First-principles data

* B33 HfPt (space group Cmcm, no. 63): r2SCAN crystal density 16.63 g/cc, energy above the convex hull of competing phases -139 meV atom⁻¹, atomization energy per atom 7.24 eV/atom, electronic density of states at the Fermi level N(EF) 0.40 per eV per atom
* tetragonal HgO (space group I4/mmm, no. 139): r2SCAN crystal density 12.54 g/cc, energy above the convex hull of competing phases 163 meV atom⁻¹, atomization energy per atom 1.89 eV/atom, electronic density of states at the Fermi level N(EF) 0.22 per eV per atom; vs experimental value: HgO (Pnma): cohesive energy 401.32 kJ/mol, or 2.0797 eV per atom (298 K); HgO (montroydite, Pnma): density 11.1 g/cm³
* monoclinic CoNiSi₂ (space group P2₁/m, no. 11): r2SCAN crystal density 6.16 g/cc, energy above the convex hull of competing phases 30 meV atom⁻¹, atomization energy per atom 5.13 eV/atom, electronic density of states at the Fermi level N(EF) 0.33 per eV per atom
* cubic CaY₂O₄ (space group Fd3̄m, no. 227): r2SCAN crystal density 4.23 g/cc, energy above the convex hull of competing phases 56 meV atom⁻¹, atomization energy per atom 6.72 eV/atom
* tetragonal FeGa₃ (space group P4₂/mnm, no. 136): r2SCAN crystal density 7.08 g/cc, energy above the convex hull of competing phases -18 meV atom⁻¹, atomization energy per atom 3.40 eV/atom
* cubic YTa₆₃N₆₄ (space group Fm3̄m, no. 225): PBEsol crystal density 15.21 g/cc, energy above the convex hull of competing phases 291 meV atom⁻¹, electronic density of states at the Fermi level N(EF) 0.38 per eV per atom
* Zn2Sn2SbP3 (space group C2): r²SCAN+rVV10 crystal density 4.98 g/cc, energy above the convex hull of competing phases 32 meV atom⁻¹, atomization energy per atom 3.14 eV/atom
* triclinic PdCd₈Sn₇Sb₈As₈ (space group P1, no. 1): r²SCAN+rVV10 crystal density 5.82 g/cc, energy above the convex hull of competing phases 76 meV atom⁻¹, atomization energy per atom 2.77 eV/atom, electronic density of states at the Fermi level N(EF) 0.18 per eV per atom
* tetragonal TaPd (space group P4/nmm, no. 129): r2SCAN crystal density 14.56 g/cc, energy above the convex hull of competing phases -10 meV atom⁻¹, atomization energy per atom 6.40 eV/atom, electronic density of states at the Fermi level N(EF) 0.48 per eV per atom
* primitive tetragonal YRh₄B₄: r2SCAN crystal density 8.64 g/cc, energy above the convex hull of competing phases 19 meV atom⁻¹, atomization energy per atom 6.27 eV/atom, electronic density of states at the Fermi level N(EF) 0.47 per eV per atom
* orthorhombic SrZn (space group Pnma, no. 62): r2SCAN crystal density 4.04 g/cc, atomization energy per atom 1.83 eV/atom
* tetragonal Cd₄Te₃S (space group P4̄m2, no. 115): r²SCAN+rVV10 crystal density 5.62 g/cc, energy above the convex hull of competing phases 24 meV atom⁻¹, atomization energy per atom 2.55 eV/atom
* monoclinic Sr₂V₃O₉ (space group Cc, no. 9): r2SCAN crystal density 4.23 g/cc, energy above the convex hull of competing phases -3 meV atom⁻¹, atomization energy per atom 6.04 eV/atom
* orthorhombic MgCrO₄ (space group Cmcm, no. 63): r2SCAN crystal density 3.22 g/cc, energy above the convex hull of competing phases -82 meV atom⁻¹, atomization energy per atom 5.04 eV/atom
* cubic Ir₈B (space group Fm3̄m, no. 225), no spin: r2SCAN crystal density 21.01 g/cc, atomization energy per atom 6.89 eV/atom, electronic density of states at the Fermi level N(EF) 0.952 per eV per atom
* eta-carbide-type Ti₃Zn₃O: r2SCAN crystal density 6.38 g/cc, energy above the convex hull of competing phases -14 meV atom⁻¹, atomization energy per atom 4.08 eV/atom, electronic density of states at the Fermi level N(EF) 0.63 per eV per atom